At the DFT-HSE06 level, a neutral vacant Ni site (site 2 of 2) in Ni6InSn (P-6m2) (periodic cell with 24 atoms) shows an electronic DOS in a window of about ±0.4 eV centered on the Fermi energy of 0.525 states/eV per atom.

According to DFT-PBEsol, a neutral vacant H site (site 1 of 2) in alpha-CaB2H8 (Fddd) (periodic cell with 44 atoms) has a net magnetic moment of the simulation cell (spin only) of 1 μ_B.